Benchmark for LuNi2Al3 (P6/mmm)

Lattice constant c. Calculations give 4.052 Å with DFT-PBE. Experiment gives 4.032 Å (HoNi2.6Ga2.4 type).

Lattice constant a. Calculations give 8.921 Å with DFT-PBE. Measurements give 9 Å (HoNi2.6Ga2.4 type).